DFT results

r2SCAN+rVV10 gives a surface O atom (bonded to Si, and to Al of the adsorbate; 0.6 Å below the adsorbate-free surface's top heavy atom; one of 2 alike) beside the adsorbed product of the step O-H* + O-AlBr2* → (O)2AlBr* + HBr (earlier: AlBr3 monomer binds at O-H and loses Br as HBr) on amorphous SiO2 bearing 4.1 OH groups per square nanometer (coverage 0.69 per nm²) (remark: one small patch, and a learned potential made the glass; the surface is metastable, as it has a lower form; the product may have lower forms) a bond length O-Si of 1.61 Å and a bond length O-Al (to the adsorbate) of 1.73 Å.
r2SCAN+rVV10 predicts that a surface O atom (bonded to Si, and to C of the adsorbate; level with the adsorbate-free surface's top heavy atom) beside reacted CF2 (turned into CHF2 (with H from the slab, on O)) on OH-terminated 4H-SiC(0001) (one OH per surface Si atom) (coverage 1.02 per nm²) (remark: an idealized termination; other products may be lower) has a bond length O-Si of 1.66 Å and a bond length O-C (to the adsorbate) of 1.34 Å.